Simulation summary

With PBEsol, we obtain for 2H-aluminum phosphide(11-20) (13.5 Å thick film) a mean distance to the nearest neighbour of 2.341 Å, a distance between the film's outermost nuclei of 11.92 Å and a shortest distance between two atoms of 2.299 Å.

Calculations on the (001) surface of LiAlO2 (space group P41212) (9.4 Å film) with PBE yield a mean distance to the nearest neighbour of 1.773 Å, a distance between the film's outermost nuclei of 8.037 Å and a shortest distance between two atoms of 1.674 Å.